First-principles data

tetragonal TaLaSbO in P4/nmm was studied in MACE-MPA-0 (machine-learned potential) (remark: without LO-TO splitting), where its highest zone-center phonon equals 428 cm⁻¹.
rhombohedral BiRbK2F6 in R3 was studied in PBEsol (remark: without LO-TO splitting), where its highest zone-center phonon equals 417 cm⁻¹.
Within PBEsol, rhombohedral ordered Ga0.5Al0.5N in R3m (remark: without LO-TO splitting) is found to have a highest zone-center phonon of 777 cm⁻¹.
SiPtO4 in I41md was studied in PBEsol (remark: without LO-TO splitting), where its highest zone-center phonon equals 893 cm⁻¹.
tetragonal Al2MgSe4 in I-4 was studied in r2SCAN (remark: without LO-TO splitting), where its highest zone-center phonon equals 376 cm⁻¹.
tetragonal ZnBaSi3 in I-4m2 was studied in PET-MAD-S 1.6 (machine-learned potential) (remark: without LO-TO splitting), where its highest zone-center phonon equals 302 cm⁻¹.
Within r2SCAN, trigonal AlGa3PAs3 in P3m1 (+2% biaxial strain in the (0001) plane) (remark: without LO-TO splitting) is found to have a highest zone-center phonon of 375 cm⁻¹.
Within LDA, trigonal ordered Sn0.25Ge0.625Si0.125 in P3m1 (+3% uniaxial strain along [0001]) (remark: without LO-TO splitting) is found to have a highest zone-center phonon of 363 cm⁻¹.
Within PBEsol, MgSnF6 in Fm-3m (at 4 GPa) (remark: without LO-TO splitting) is found to have a highest zone-center phonon of 681 cm⁻¹.
Within r2SCAN+D3(BJ)-ATM, monoclinic calcium tellurate in P2/c (on the lattice of CaWO4) (remark: without LO-TO splitting) is found to have a highest zone-center phonon of 835 cm⁻¹.
monoclinic W2V in C2/m was studied in r2SCAN (remark: without LO-TO splitting), where its highest zone-center phonon equals 296 cm⁻¹.
hexagonal Cu2Na2SeTe in P-6m2 was studied in PET-MAD-S 1.6 (machine-learned potential) (remark: without LO-TO splitting), where its highest zone-center phonon equals 232 cm⁻¹.
Within rev-vdW-DF2, tetragonal ordered GaP0.2As0.8 in I-4m2 (remark: without LO-TO splitting) is found to have a highest zone-center phonon of 334 cm⁻¹.
ScSb2Se2S2Br in C2/m (+2% uniaxial strain along [010]) was studied in rVV10 (remark: without LO-TO splitting), where its highest zone-center phonon equals 271 cm⁻¹.
trigonal Mg5SrSb4 in P-3m1 was studied in r2SCAN (remark: without LO-TO splitting), where its highest zone-center phonon equals 257 cm⁻¹.
luzonite-type In0.25Ga0.75As was studied in PBEsol (remark: without LO-TO splitting), where its highest zone-center phonon equals 248 cm⁻¹.
Within HSE06, Sn2SiGe3 in Cm (remark: without LO-TO splitting) is found to have a highest zone-center phonon of 384 cm⁻¹.
rhombohedral AlB in R-3m was studied in PET-OMAD-S (machine-learned potential) (remark: without LO-TO splitting), where its highest zone-center phonon equals 959 cm⁻¹.
Within PBEsol, orthorhombic SnPd4Y2Si3 in Amm2 (remark: without LO-TO splitting) is found to have a highest zone-center phonon of 426 cm⁻¹.
Within GFN1-xTB (tight binding), In5NP2As2 in R3m (at 1 GPa) (remark: without LO-TO splitting) is found to have a highest zone-center phonon of 448 cm⁻¹.
tetragonal TiZrSi in I4/mmm (+2.4% biaxial strain in the (001) plane, other dimensions held) was studied in PET-OMat-S (machine-learned potential) (remark: without LO-TO splitting), where its highest zone-center phonon equals 308 cm⁻¹.
Within HSE06, trigonal Ga2ZnIr2Mg in P-3m1 (remark: without LO-TO splitting) is found to have a highest zone-center phonon of 318 cm⁻¹.
Within r2SCAN+D3(BJ), 1T-hafnium diselenide (-0.5% uniaxial strain along [11-20]) (remark: without LO-TO splitting) is found to have a highest zone-center phonon of 224 cm⁻¹.
Within PET-OMat-S (machine-learned potential), rhombohedral Al2GaIn2P5 in R3m (at 1 GPa) (remark: without LO-TO splitting) is found to have a highest zone-center phonon of 451 cm⁻¹.
Within rVV10, trigonal La2CCl2 in P-3m1 (remark: without LO-TO splitting) is found to have a highest zone-center phonon of 426 cm⁻¹.
rhombohedral Al3InCd2O8 in R-3m was studied in PET-OMat-S (machine-learned potential) (remark: without LO-TO splitting), where its highest zone-center phonon equals 682 cm⁻¹.
Within r2SCAN, rhombohedral SbCoF6 in R-3 (remark: doubtful: the run may have ended in a false, metastable or unconverged electronic or spin state; without LO-TO splitting) is found to have a highest zone-center phonon of 566 cm⁻¹.
Within r2SCAN, ZrSi2-type hafnium disilicide (at 16 GPa) (remark: without LO-TO splitting) is found to have a highest zone-center phonon of 508 cm⁻¹.
cubic InRb3H6 in Fm-3m was studied in PET-OMat-S (machine-learned potential) (remark: without LO-TO splitting), where its highest zone-center phonon equals 1415 cm⁻¹.
Sn3S2Se4 in P3m1 was studied in optB88-vdW (remark: without LO-TO splitting), where its highest zone-center phonon equals 293 cm⁻¹.
Within SevenNet-0+D3(BJ) (machine-learned potential), rhombohedral Ga4InP3As2 in R3m (+1.5% uniaxial strain along [11-20]) (remark: without LO-TO splitting) is found to have a highest zone-center phonon of 356 cm⁻¹.
famatinite-type Cu3AsSe4 was studied in PBEsol (remark: without LO-TO splitting), where its highest zone-center phonon equals 224 cm⁻¹.